Computed values

| compound | case | theory | remark | effective screening length λ [Å] |
|---|---|---|---|---|
| shorted capacitor of tetragonal (P4mm) PbTiO3 (001) between Ru(0001) electrodes | 11 cation planes thick, ending in TiO2, hcp Ru strained to fit the film, abrupt single-domain model | r²SCAN+rVV10 | this method missed its lab check; a band edge is near the Fermi level in r2SCAN+rVV10, so carriers may spill into the film; includes any change in the interface's bonding | 0.009 |